Simulation summary

## C2F4 (P2_1/c), at 4 GPa
vdW-DF3-opt1 results
average volume per atom: 10 Å³ per atom

## HfTi2N2 (Immm)
vdW-DF3-opt2 results
heat of formation: -1.7 eV/atom

## Cd6Te5Se (Cm)
DFT-HSE06 results
average volume per atom: 34 Å³ per atom

## La2PtAu (Amm2)
PET-MAD-S 1.6 (machine-learned potential) results
min. optical phonon freq. at Γ (imag. as negative): 58.09 cm-1

## LiHfRhSi (F-43m)
DFT-r2SCAN results
remark: doubtful: two programs disagree under PBEsol
electron effective mass: 1.03 m0

## B5N3PAs (Imm2), at 8 GPa
GW (G0W0@HSE06) results
calculated Eg: 1.5 eV

## Na5Li3S4 (Pm)
PBEsol+D3(BJ) results
remark: doubtful: it includes the strain energy of another functional's geometry
enthalpy of mixing ΔH_mix from the Pnma end members Li2S and Na2S: 13.11 meV/atom

## LN-type ZnSnO3
DFT-PBEsol results
min. optical phonon freq. at Γ (imag. as negative): 108.8 cm-1

## In4Al2As3P3 (P3m1)
DFT-PBEsol results
remark: without LO-TO splitting
highest phonon wavenumber at q = 0 (without LO–TO splitting): 430 cm-1

## Al2SnTe (I-42d)
PET-OMat-S (machine-learned potential) results
heat of formation: -0.1 eV/atom

## TaMoRh6 (P-6m2)
DFT-r2SCAN results
average volume per atom: 14 Å³ per atom

## SrPd2As2 (I4/mmm)
DFT-PBEsol results
remark: without LO-TO splitting
highest phonon wavenumber at q = 0 (without LO–TO splitting): 209 cm-1

## CuHg2GaSe3S (Cm)
DFT-HSE06 results
calculated Eg: 0.7 eV

## PSI (C2/m)
DSH results
calculated smallest valence-to-conduction band gap at the same k-point: 1.974 eV

## Au, +3% uniaxial strain along [110]
DFT-r2SCAN results
crystal density: 18.56 g/cm^3
mean nearest-neighbour (NN) spacing: 2.905 Å
shortest center-to-vertex distance in the Au coordination polyhedron: 2.905 Å
largest Au–ligand distance in the first coordination shell: 3.004 Å
average lateral strain: -1.214 %
measured: unstrained Au (Fm-3m): density = 19.283 g/cm³ (single crystal, 296.5 K)

## GaGeO3 (P-31m), -1.2% uniaxial strain along [11-20]
DFT-r2SCAN results
min. optical phonon freq. at Γ (imag. as negative): 144.6 cm-1
mean electronic dielectric constant ε∞: 3.699
long-wavelength index of refraction (isotropic average): 1.923